TiS$_3$ (titanium trisulfide) in P2$_1$/m, tellurium at the sulfur position (site 2 of 3), 1 in 24 by r2SCAN+D3(BJ) → substitution energy E$_{sub}$ 1.0 eV
TaAs in I41md, Pb substituting for Ta, 1 in 18 by PBEsol → substitution energy E$_{sub}$ 4.6 eV